Simulation summary

Calculations on NiCo6Ag (P4/mmm) (at 9 GPa) with DFT-PBEsol yield a cell volume per atom of 10.8 Å3/atom.
With DFT-PBEsol, we obtain for Fe3PtPd2Ni2 (Amm2) (+1% biaxial strain in the (010) plane) a cell volume per atom of 12.7 Å3/atom.
Calculations on AlIrLi2 (I4/mmm, No. 139) with DFT-PBEsol yield a cell volume per atom of 13.7 Å3/atom.
With BEEF-vdW, we obtain for Cs2MnF2I4 (I4/mmm, No. 139) a cell volume per atom of 41.3 Å3/atom.
With rVV10, we obtain for Hf3Te2 (I4/mmm, No. 139) (+2.25% axial strain in the [100] direction) a cell volume per atom of 25.6 Å3/atom.
Calculations on MgZn5S3Te3 (P3m1) (+0.75% uniaxial strain along [11-20]) with PET-OMAD-S+D3(BJ) (machine-learned potential) yield a cell volume per atom of 23.3 Å3/atom.
Calculations on Fr2ZnCdAs2 (P-6m2, No. 187) ((0001) in-plane biaxial strain of +1%) with DFT-r2SCAN yield a cell volume per atom of 34.9 Å3/atom.
Calculations on LiIn2Se3I (Cm, No. 8) with PET-OMAD-S (machine-learned potential) yield a cell volume per atom of 29.3 Å3/atom.